DFT results

Q: What does HSE06 + SOC give for mobile holes (h⁺) in Au3NbTe4 in P-43m, #215?
A: The Seebeck coefficient at 300 K (doping 1e+18 per cm³) is 407 μV/K, the Seebeck coefficient at 300 K (doping 1e+19 per cm³) is 216 μV/K, the Seebeck coefficient at 300 K (doping 1e+20 per cm³) is 77 μV/K and the Seebeck coefficient at 300 K (doping 1e+21 per cm³) is 42 μV/K.

Q: What does HSE06 + SOC give for holes in La2SnO5 in Pbam?
A: The Seebeck coefficient at 300 K (doping 1e+18 per cm³) is 645 μV/K, the Seebeck coefficient at 300 K (doping 1e+19 per cm³) is 447 μV/K, the Seebeck coefficient at 300 K (doping 1e+20 per cm³) is 253 μV/K and the Seebeck coefficient at 300 K (doping 1e+21 per cm³) is 90 μV/K.

Q: What does r2SCAN + SOC give for electrons in Ba6TeSe2S3 in C2/m?
A: The Seebeck coefficient at 300 K (doping 1e+18 per cm³) is -499 μV/K, the Seebeck coefficient at 300 K (doping 1e+19 per cm³) is -303 μV/K, the Seebeck coefficient at 300 K (doping 1e+20 per cm³) is -128 μV/K and the Seebeck coefficient at 300 K (doping 1e+21 per cm³) is -31 μV/K.

Task: estimate the r2SCAN + SOC result for mobile holes (h⁺) in Ca3MoO6 in C2/m, #12 (remark: The holes are so heavy that they may hop rather than move in bands, which the calculation assumes).
Answer: Seebeck coefficient at 300 K (doping 1e+18 per cm³) 815 μV/K, Seebeck coefficient at 300 K (doping 1e+19 per cm³) 617 μV/K, Seebeck coefficient at 300 K (doping 1e+20 per cm³) 418 μV/K and Seebeck coefficient at 300 K (doping 1e+21 per cm³) 221 μV/K

Q: What does r2SCAN + SOC give for mobile holes (h⁺) in Hg2GeSiP4 in I-4, #82 (remark: The undoped crystal's own electrons and holes change the coefficient by 10 μV/K or more up to 10¹⁸ per cm³ at 900 K, and the second set's often at heavier doping and lower temperature too. Those values hang on the gap, and on giving electrons and holes the same relaxation time. r2SCAN usually makes a gap too narrow. HSE06 gives these bands a gap of 1.43 eV)?
A: The Seebeck coefficient at 300 K (doping 1e+18 per cm³) is 396 μV/K, the Seebeck coefficient at 300 K (doping 1e+19 per cm³) is 226 μV/K, the Seebeck coefficient at 300 K (doping 1e+20 per cm³) is 125 μV/K and the Seebeck coefficient at 300 K (doping 1e+21 per cm³) is 55 μV/K.

Task: estimate the r2SCAN + SOC result for electrons in ZnSnO3 in R-3c.
Answer: Seebeck coefficient at 300 K (doping 1e+18 per cm³) -296 μV/K, Seebeck coefficient at 300 K (doping 1e+19 per cm³) -123 μV/K and Seebeck coefficient at 300 K (doping 1e+20 per cm³) -32 μV/K

Task: estimate the r2SCAN + SOC result for holes in MgCd2ZnTe4 in I-4.
Answer: Seebeck coefficient at 300 K (doping 1e+18 per cm³) 487 μV/K, Seebeck coefficient at 300 K (doping 1e+19 per cm³) 292 μV/K, Seebeck coefficient at 300 K (doping 1e+20 per cm³) 121 μV/K and Seebeck coefficient at 300 K (doping 1e+21 per cm³) 36 μV/K

Q: What does r2SCAN + SOC give for conduction electrons in Ag2HgSiTe3Se in Cm, #8 (remark: The undoped crystal's own electrons and holes change the coefficient by 10 μV/K or more up to 10¹⁸ per cm³ at 600 K and up to 10¹⁹ at 900 K, and the second set's often at heavier doping and lower temperature too. Those values hang on the gap, and on giving electrons and holes the same relaxation time. r2SCAN usually makes a gap too narrow. HSE06 gives these bands a gap of 0.83 eV)?
A: The Seebeck coefficient at 300 K (doping 1e+18 per cm³) is -336 μV/K, the Seebeck coefficient at 300 K (doping 1e+19 per cm³) is -170 μV/K, the Seebeck coefficient at 300 K (doping 1e+20 per cm³) is -78 μV/K and the Seebeck coefficient at 300 K (doping 1e+21 per cm³) is -20 μV/K.

Q: What does r2SCAN + SOC give for conduction electrons in monoclinic Y2O3?
A: The Seebeck coefficient at 300 K (doping 1e+18 per cm³) is -522 μV/K, the Seebeck coefficient at 300 K (doping 1e+19 per cm³) is -326 μV/K, the Seebeck coefficient at 300 K (doping 1e+20 per cm³) is -149 μV/K and the Seebeck coefficient at 300 K (doping 1e+21 per cm³) is -52 μV/K.

Q: What does HSE06 + SOC give for mobile holes (h⁺) in RbLi(NH2)2 in Pnma, #62?
A: The Seebeck coefficient at 300 K (doping 1e+18 per cm³) is 668 μV/K, the Seebeck coefficient at 300 K (doping 1e+19 per cm³) is 470 μV/K, the Seebeck coefficient at 300 K (doping 1e+20 per cm³) is 274 μV/K and the Seebeck coefficient at 300 K (doping 1e+21 per cm³) is 93 μV/K.

Q: What does HSE06 + SOC give for conduction electrons in BaAg2SnTeS3 in P1, #1?
A: The Seebeck coefficient at 300 K (doping 1e+18 per cm³) is -342 μV/K, the Seebeck coefficient at 300 K (doping 1e+19 per cm³) is -162 μV/K, the Seebeck coefficient at 300 K (doping 1e+20 per cm³) is -72 μV/K and the Seebeck coefficient at 300 K (doping 1e+21 per cm³) is -51 μV/K.

Q: What does r2SCAN + SOC give for conduction electrons in CuGaSnSe4 in I-4, #82 (remark: The undoped crystal's own electrons and holes change the coefficient by 10 μV/K or more up to 10¹⁸ per cm³ at 900 K, and the second set's often at heavier doping and lower temperature too. Those values hang on the gap, and on giving electrons and holes the same relaxation time. r2SCAN usually makes a gap too narrow. HSE06 gives these bands a gap of 1.31 eV)?
A: The Seebeck coefficient at 300 K (doping 1e+18 per cm³) is -245 μV/K, the Seebeck coefficient at 300 K (doping 1e+19 per cm³) is -93 μV/K and the Seebeck coefficient at 300 K (doping 1e+20 per cm³) is -60 μV/K.

Q: What does HSE06 + SOC give for electrons in BiS2 in C2/m?
A: The Seebeck coefficient at 300 K (doping 1e+18 per cm³) is -407 μV/K, the Seebeck coefficient at 300 K (doping 1e+19 per cm³) is -222 μV/K, the Seebeck coefficient at 300 K (doping 1e+20 per cm³) is -104 μV/K and the Seebeck coefficient at 300 K (doping 1e+21 per cm³) is -45 μV/K.

Task: estimate the r2SCAN + SOC result for electrons in InP3O9 in Cc.
Answer: Seebeck coefficient at 300 K (doping 1e+18 per cm³) -426 μV/K, Seebeck coefficient at 300 K (doping 1e+19 per cm³) -234 μV/K and Seebeck coefficient at 300 K (doping 1e+20 per cm³) -80 μV/K

Task: estimate the HSE06 + SOC result for conduction electrons in Ba2AuSb in Fm-3m, #225.
Answer: Seebeck coefficient at 300 K (doping 1e+18 per cm³) -479 μV/K, Seebeck coefficient at 300 K (doping 1e+19 per cm³) -284 μV/K, Seebeck coefficient at 300 K (doping 1e+20 per cm³) -115 μV/K and Seebeck coefficient at 300 K (doping 1e+21 per cm³) -35 μV/K

Task: estimate the HSE06 + SOC result for mobile holes (h⁺) in TlHgAsS3 in Cmce, #64.
Answer: Seebeck coefficient at 300 K (doping 1e+18 per cm³) 581 μV/K, Seebeck coefficient at 300 K (doping 1e+19 per cm³) 385 μV/K, Seebeck coefficient at 300 K (doping 1e+20 per cm³) 208 μV/K and Seebeck coefficient at 300 K (doping 1e+21 per cm³) 69 μV/K

Q: What does r2SCAN + SOC give for mobile holes (h⁺) in MoSi2-type OsAl2 (remark: The undoped crystal's own electrons and holes change the coefficient by 10 μV/K or more up to 10¹⁸ per cm³ at 600 K and up to 10¹⁹ at 900 K, and the second set's often at heavier doping and lower temperature too. Those values hang on the gap, and on giving electrons and holes the same relaxation time. HSE06 gives these bands a gap of 1.05 eV)?
A: The Seebeck coefficient at 300 K (doping 1e+18 per cm³) is 446 μV/K, the Seebeck coefficient at 300 K (doping 1e+19 per cm³) is 252 μV/K, the Seebeck coefficient at 300 K (doping 1e+20 per cm³) is 93 μV/K and the Seebeck coefficient at 300 K (doping 1e+21 per cm³) is 44 μV/K.

Task: estimate the r2SCAN + SOC result for conduction electrons in Cd8Te7Se in F-43m, #216.
Answer: Seebeck coefficient at 300 K (doping 1e+18 per cm³) -199 μV/K and Seebeck coefficient at 300 K (doping 1e+19 per cm³) -66 μV/K

Task: estimate the HSE06 + SOC result for mobile holes (h⁺) in Ga2SbP in P-4m2, #115.
Answer: Seebeck coefficient at 300 K (doping 1e+18 per cm³) 295 μV/K, Seebeck coefficient at 300 K (doping 1e+19 per cm³) 145 μV/K and Seebeck coefficient at 300 K (doping 1e+20 per cm³) 78 μV/K

Q: What does HSE06 + SOC give for holes in InSiTe in R-3m?
A: The Seebeck coefficient at 300 K (doping 1e+18 per cm³) is 372 μV/K, the Seebeck coefficient at 300 K (doping 1e+19 per cm³) is 187 μV/K and the Seebeck coefficient at 300 K (doping 1e+20 per cm³) is 60 μV/K.

Task: estimate the HSE06 + SOC result for conduction electrons in NZP-type SrZr4(PO4)6 (remark: The electrons are so heavy that they may hop rather than move in bands, which the calculation assumes).
Answer: Seebeck coefficient at 300 K (doping 1e+18 per cm³) -719 μV/K, Seebeck coefficient at 300 K (doping 1e+19 per cm³) -520 μV/K, Seebeck coefficient at 300 K (doping 1e+20 per cm³) -321 μV/K and Seebeck coefficient at 300 K (doping 1e+21 per cm³) -112 μV/K

Task: estimate the HSE06 + SOC result for conduction electrons in ZnInGaTe4 in I-4, #82.
Answer: Seebeck coefficient at 300 K (doping 1e+18 per cm³) -440 μV/K, Seebeck coefficient at 300 K (doping 1e+19 per cm³) -249 μV/K, Seebeck coefficient at 300 K (doping 1e+20 per cm³) -96 μV/K and Seebeck coefficient at 300 K (doping 1e+21 per cm³) -37 μV/K

Q: What does HSE06 + SOC give for conduction electrons in Mg3V2O8 in R-3m, #166 (remark: The electrons are so heavy that they may hop rather than move in bands, which the calculation assumes)?
A: The Seebeck coefficient at 300 K (doping 1e+18 per cm³) is -822 μV/K, the Seebeck coefficient at 300 K (doping 1e+19 per cm³) is -624 μV/K, the Seebeck coefficient at 300 K (doping 1e+20 per cm³) is -426 μV/K and the Seebeck coefficient at 300 K (doping 1e+21 per cm³) is -228 μV/K.

Task: estimate the HSE06 + SOC result for mobile holes (h⁺) in La2Si2O7 in P21/c, #14.
Answer: Seebeck coefficient at 300 K (doping 1e+18 per cm³) 628 μV/K, Seebeck coefficient at 300 K (doping 1e+19 per cm³) 430 μV/K, Seebeck coefficient at 300 K (doping 1e+20 per cm³) 241 μV/K and Seebeck coefficient at 300 K (doping 1e+21 per cm³) 110 μV/K